DFT results

Cs2F5Ni (#123); rMS-RPBEl; largest spin moment on one atom: 0.773 μB
O4VZn2 (#227); LDA; largest spin moment on one atom: 1.052 μB
VMoSe4 (P-6m2); HSE06; largest spin moment on one atom: 1.252 μB
HfVSi2O7 (C2); TM; largest spin moment on one atom: 2.588 μB
Co3S4Ta (#215); HSE06 (remark: not the ground state); largest spin moment on one atom: 2.024 μB
α-oxygen (O); HSE03; largest spin moment on one atom: 0.670 μB
Ba2InO6Ru (#225), (111) biaxial strain, ε∥ = +1.5%, ε⊥ = 0; PBEsol (remark: not the ground state); largest spin moment on one atom: 1.631 μB; energy relative to the unstrained cell: 6.574 meV/atom; mean in-plane stress, positive in tension: 4.960 GPa
MgMn2O3 (#12); DD-r2SCANH; largest spin moment on one atom: 4.379 μB
BiNi2O7P (#8), using the Ni2VPO7 cell parameters; PBEsol+U; largest spin moment on one atom: 1.751 μB
O8Sn2TiV (#71); AM05; largest spin moment on one atom: 0.935 μB
Li3O4U (#139), under uniaxial strain of +2% in the [100] direction; r2SCAN; largest spin moment on one atom: 0.821 μB; energy relative to the unstrained cell: 2.484 meV/atom; uniaxial stress, positive in tension: 3.719 GPa
F6HfMn (#148), using the MnTiF6 cell parameters; MVS; largest spin moment on one atom: 4.642 μB